Calculated properties

formula & space group & functional & remark & magnetization M [μB per atom] \\
\hline
WOsB2 & P-6m2 & r2SCAN & - & 0.00 \\
LuAM (Lu$_4$Al$_2$O$_9$) & - & r2SCAN & - & 0.00 \\
SnP & I4mm, tetragonal & PBEsol & - & 0.00 \\
cubic Laves phase CuBe$_2$ & - & r2SCAN & - & 0.00 \\
Ba6O5 & P4/mmm & optB86b-vdW & - & 0.00 \\
Lu2ScO3 & Pmmn & r2SCAN & - & 0.00 \\
TmBiO3 & R-3 & r2SCAN & 4f moments left out & 0.00 \\
IrPTe & Pca2$_1$, orthorhombic & r2SCAN & - & 0.00 \\
CrMnSi4 & P2 & r2SCAN & - & 0.17 \\
LuMgCrO$_4$ & Imma, orthorhombic & r2SCAN & - & 0.00 \\
InS$_9$ & P-3, trigonal & HSE06 & - & 0.00 \\
PbBiMnO4 & Pc & r2SCAN+U & - & 0.57 \\
Ni$_4$VO$_4$(PO$_4$)F$_2$ & P2$_1$/c, monoclinic & r2SCAN+U & the magnetic order is undecided & 0.00 \\
HfGeSi & Fdd2 & r2SCAN+rVV10 & - & 0.00 \\
CaNpO$_4$ & Cmmm, orthorhombic & r2SCAN+U & - & 0.00 \\
V2CH2 & P-3m1 & PBEsol & - & 0.00 \\
Rb$_2$CdSiTe$_4$ & C2, monoclinic & r2SCAN+rVV10 & - & 0.00 \\
Cd$_2$SnGeP$_4$ & I-4, tetragonal & r2SCANh & - & 0.00 \\
AuO & Pbcn, orthorhombic & r2SCAN & - & 0.00 \\
Ti$_3$Cr$_2$Ge$_3$ & P6$_3$/mcm, hexagonal & r2SCAN & - & 0.00 \\
PbHfSe$_3$ & Pnma, orthorhombic & r2SCAN+rVV10 & - & 0.00 \\
ZrTiNb$_3$In & P4mm, tetragonal & r2SCAN+rVV10 & - & 0.00 \\
NiO$_2$ & Fd-3m, cubic & r2SCAN+U+rVV10 & - & 0.00 \\
RhIr$_2$In$_4$Ga & P-4n2, tetragonal & PBEsol & - & 0.00 \\
Ag3HgVO4 & P1 & r2SCAN & - & 0.00 \\
Li3Lu6Ag3Mg20S32 & R32 & r2SCAN & - & 0.00 \\
InSnI3 & Pnma & r2SCAN+rVV10 & - & 0.00 \\
Gd2Mo3O12 & C2/c & r2SCAN & the magnetic order is undecided & 0.82 \\
Fe$_3$Co$_4$Si & Im-3m, cubic & r2SCAN & - & 1.95 \\
AcPtAs & P2$_1$3, cubic & r2SCAN & - & 0.00 \\
Rb$_2$As$_3$ & Fmmm, orthorhombic & r2SCAN+rVV10 & - & 0.00 \\
Rb$_2$Li$_2$Mg$_3$H$_3$F$_7$ & I4mm, tetragonal & r2SCAN+rVV10 & - & 0.00 \\